DFT results

Neutral Ge on the Sn site (site 1 of 4) in ordered Sn0.25Ge0.6875Si0.0625 [P3m1, trigonal] (48-site supercell) was studied in LDA, where its electronic DOS in a window of about ±0.4 eV centered on the Fermi energy equals 0.150 states/eV per atom.
A neutral Rh vacancy in RhPO5 [C2/c, monoclinic] (28-site supercell) was studied in r2SCAN+D3(BJ), where its electronic DOS in a window of about ±0.4 eV centered on the Fermi energy equals 0.300 states/eV per atom, its spin polarization near E_F equals -63.46 %, its total spin moment per cell equals 3 μ_B and its largest local spin magnetic moment μ_spin equals 0.878 μ_B.
an In2IrBa(110) slab [Cmcm, orthorhombic] (12.3 Å slab) was studied in r2SCAN, where its electron work function equals 3.91 eV.
Within PBEsol, Ba substituting for La in LaCuO3 [Ama2] (1 in 6) is found to have a lattice parameter a of 5.394 Å, a lattice constant b of 12.76 Å, a c-axis length of 4.062 Å, an average distance from the dopant site to its 8 nearest neighbors of 2.656 Å and a change in average atomic volume of 2.609 %.
Within WC, Hf incorporated on the Zr sublattice in AlZr2Sc [P4/mmm, tetragonal] (dopant: Hf, 25%) is found to have an electronic DOS in a window of about ±0.4 eV centered on the Fermi energy of 0.973 states/eV per atom.
Within PET-OMat-S (machine-learned potential), an Al4Ta2Zr(101) slab [I4/mmm, tetragonal] (8.4 Å slab) is found to have an E_surf of 1.85 J/m^2.
Within PBEsol, a Zn5ScMg4(110) slab [P4/mmm, tetragonal] (4.6 Å slab) (remark: doubtful: the cells may differ in a second way, such as a distortion that only some of them made, so their differences needn't come from the stated change) is found to have an electron work function of 3.64 eV.
MnOF2 [P21/c, monoclinic] was studied in HSE06, where its largest local spin magnetic moment μ_spin equals 4.109 μ_B.
ordered Na0.25Li0.75O [C2/m, monoclinic] was studied in BLYP+D3 (remark: doubtful: it includes the strain energy of another functional's geometry), where its excess enthalpy over a mechanical mixture of P63/mmc LiO and P63/mmc NaO equals 56.27 meV/atom.
Within vdW-DF-C09, a GaInAg2Sr(010) slab [Imm2, orthorhombic] (8.9 Å slab) (remark: doubtful) is found to have an electronic DOS in a window of about ±0.2 eV centered on the Fermi energy of 0.394 states/eV per atom.
an In5Ti2Zr(100) slab [I4/mmm, tetragonal] (4.3 Å slab) was studied in LDA, where its electronic DOS in a window of about ±0.2 eV centered on the Fermi energy equals 1.439 states/eV per atom.
Si incorporated on the P sublattice in TiP2O6F2 [P-3, trigonal] (1 out of 6) was studied in r2SCAN+rVV10 (remark: doubtful: the moment doesn't fit the electron count, so bands are partly filled on this k-mesh), where its total spin moment per cell equals 0.562 μ_B and its largest local spin magnetic moment μ_spin equals 0.034 μ_B.
a WNbSi2C4(11-20) slab [P3m1, trigonal] (7.8 Å slab) was studied in vdW-DF2 (remark: doubtful: it includes the strain energy of another functional's geometry), where its E_surf equals 1.60 J/m^2.
The (001) surface of Au2Al [I41/amd] (11.4 Å film) was studied in PBEsol, where its calculated bandgap equals 0.00 eV. In experiments on bulk Au2Al (phase not stated), the band gap is 0 eV (metallic, no gap).
Within HSE06, InTbS2 [C2/m, monoclinic] is found to have a largest local spin magnetic moment μ_spin of 5.905 μ_B.
In5ScCN5 [P1, triclinic] (near configuration) was studied in HSE06 (remark: doubtful: it includes the strain energy of another functional's geometry), where its binding energy E_b of the defect pair (negative for attraction) equals -0.278 eV.
Within r2SCAN, GaRu4V2Si [P42/mmc, tetragonal] is found to have a volumetric mass density of 9.564 g cm⁻³, a mean nearest-neighbour distance of 2.566 Å, a lattice parameter a of 5.952 Å, a c-axis length of 5.920 Å, an average nearest-neighbor distance around Ga (CN = 8) of 2.587 Å and an average nearest-neighbor distance around Si (CN = 8) of 2.573 Å.
Within SevenNet-l3i5 (machine-learned potential), V8Cr3W [C2/m] is found to have a polycrystalline transverse sound velocity of 2.534 km/s and a Debye temperature (elastic) of 361.5 K.
a Sn2BaGe2(100) slab [I4/mmm, tetragonal] (7.4 Å slab) was studied in HSEsol (remark: doubtful), where its electronic DOS in a window of about ±0.2 eV centered on the Fermi energy equals 0.415 states/eV per atom.
an Al3PAs2(010) slab [Cmc21, orthorhombic] (10.3 Å slab) was studied in HSE12, where its E_vac − E_CBM equals 3.56 eV.
an AuKCl4(001) slab [P21/c, monoclinic] (18.1 Å slab) was studied in HSE03 (remark: doubtful: it includes the strain energy of another functional's geometry), where its E_surf equals 0.09 J/m^2.
TaWIr6 [P4/mmm] was studied in PBEsol, where its electronic DOS in a window of about ±0.4 eV centered on the Fermi energy equals 0.468 states/eV per atom.
Co3Al [P-6m2] was studied in MS-PBEl, where its magnetic moment equals 1.16 μ_B/atom.
Pb2SrCaTe4 [P2/m] was studied in r2SCAN, where its heat of formation equals -1.22 eV per atom.